Simulation summary

Within r²SCAN+rVV10, a Ru atom (in H3N2Ru; bonded to 2 N, and to 2 O of the surface) of the adsorbed product of the step O-Ru(C5H5)* + N2H4 → O-Ru(NHNH2)* + CpH (earlier: RuCp2 binds at O-H and loses Cp as CpH) on α-cristobalite SiO2 (101) with silanol number α_OH = 4.9 nm⁻² (single silanols) (at a coverage of 0.61/nm²) (remark: the product may have lower forms) is found to have a bond length d(Ru-N) of 2.03 Å, a shortest Ru–O_surf bond distance of 2.07 Å, a longest Ru–O bond length to the surface of 2.21 Å and a z − z(top heavy atom of the adsorbate-free surface) of 0.5 Å.

*CH3CH → *CH2CH + *H over Mo(321) was studied in RPBE//rev-vdW-DF2, where its activation energy (E_a) relative to the adsorbed reactant state equals 0.04 eV.

The reaction Ta(NMe2)5 → C10H29N5Ta* + H* (by C-H scission; Ta(NMe2)5 = pentakis(dimethylamido)tantalum) at a full inhibitor layer of acetylacetone (enol) (bound by Hacac → C5H7O2* + ½ H2; 2.5 per nm²) on clean (0001) facet of Ru (1.57 nm² periodic slab, gas held at 10 Pa) was studied in transition-state theory on r²SCAN+rVV10 (remark: not checked against measurements; a product has no bond to the surface, and might desorb; assumes that the H is carried off; with estimated vibrations), where its log₁₀ of the net reaction rate per surface site (s⁻¹) at 150 °C, side reactions ignored equals -6.7, its log₁₀ of the net reaction rate per surface site (s⁻¹) at 250 °C, side reactions ignored equals -6.6 and its log₁₀ of the net reaction rate per surface site (s⁻¹) at 350 °C, side reactions ignored equals -6.5.

The reaction O-H* + MoCl5 → O-MoCl4* + HCl at a full inhibitor layer of pyrrole (bound by pyrrole + OH* → C4H4N* + H2O; 2.7 per nm²), less one molecule per cell, on amorphous Al2O3 with 7.2 OH per nm² (1.11 nm² cell) was studied in optB88-vdW//r²SCAN+rVV10 (remark: not checked against measurements; one patch of a glass that a learned potential made; the slab has a lower form), where its reaction energy with the products still adsorbed, referenced to the separated reactants equals -1.53 eV.

gaseous MoO2H2 (name: dihydridodioxomolybdenum) was studied in r²SCAN-D4//ωB97X-D3(BJ) (remark: not checked against measurements), where its ionisation energy (vertical) equals 11.78 eV, its adiabatic IE with rearrangement upon ionization equals 8.70 eV, its vertical EA equals 1.66 eV, its EA (adiabatic) equals 2.24 eV and its vertical photodetachment energy of the anion equals 2.68 eV.

Within r²SCAN, an interstitial N2 molecule in amorphous In-Ga-Zn oxide (In:Ga:Zn = 3:1:2) (at a site beside a void where it rests at charge 0 as an N2 molecule, with N bonded to no metal, and N bonded to In at 2.47 Å, Fermi level at the conduction band minimum, against N2 gas) (remark: a learned potential made the glass; not checked against measurements; without dispersion; one site in one model) is found to have an E_f (q = 0) of 1.92 eV.

Within LAK on r²SCAN geometries, an In atom (bonded to 6 O; to 5 O without the defect; 2.89 Å from the defect) at an O vacancy (charge +2; the missing O was bonded to 3 In; nearest metals In at 2.2 Å, In at 2.9 Å, In at 3.0 Å, Zn at 3.1 Å and Ga at 3.6 Å) in amorphous In-Ga-Zn oxide (In:Ga:Zn = 2:1:2) (remark: such values missed their lab check, which had only other elements; a learned potential made the glass) is found to have a ¹¹⁵In quadrupolar coupling constant C_Q of -349 MHz.

MeNHNH2 adsorbed on bare Cu(111) (non-dissociative adsorption, θ = 1.14 nm⁻²) was studied in r²SCAN+rVV10, where its total Bader charge summed over the adsorbate atoms, net of nuclear charge equals 0.11 e and its ΔWF on adsorption equals -1.64 eV.

Within r²SCAN-D4/SMD//B3LYP-D4, the SiF3-SiH3 + HO2⁻ reaction in water (Si–Si bond oxidation, silicon cluster model) (3 additional explicit water molecules, 1 M etchant, stepwise oxidation) (remark: this method missed its lab check) is found to have an activation free energy at 25 °C (largest rise from the reactants or any earlier minimum) of 48.1 kJ/mol and a log10 k (Eyring, per bond, k in s⁻¹, 25 °C, 1 M etchant) of 4.4.

the TiCl2(NC4H8) + Cl channel of gas-phase TiCl3(NC4H8) dissociation (ligand: pyrrolidino) was studied in ωB97M-V//ωB97X-D3(BJ) (remark: not checked against measurements), where its energy required to break the bond at T = 0 K equals 3.99 eV.

Within a collision-limit estimate on ωB97M-V//PBE0-D3(BJ), the gas-phase reaction Fe(dmamp)3 → Fe(dmamp)2 + dmamp (dmamp: 1-dimethylamino-2-methyl-2-propoxo) (remark: not checked against measurements; a ground state's spin is unsure) is found to have an upper bound on log10(k∞/s⁻¹) at 200 °C of -6.5, an upper bound on log10(k∞/s⁻¹) at 300 °C of -1.6 and an upper bound on log10(k∞/s⁻¹) at 400 °C of 1.9.

Within binary-encounter-Bethe (BEB) theory on Hartree-Fock orbitals with an ωB97M-V threshold, gaseous TeO (name: tellurium monoxide) (remark: not checked against measurements) is found to have a 70 eV total electron ionisation (EI) cross-section of 6.08 Å², a 100 eV total electron ionisation (EI) cross-section of 5.80 Å², a 200 eV total electron ionisation (EI) cross-section of 4.50 Å², a 500 eV total electron ionisation (EI) cross-section of 2.60 Å² and a 1000 eV total electron ionisation (EI) cross-section of 1.57 Å².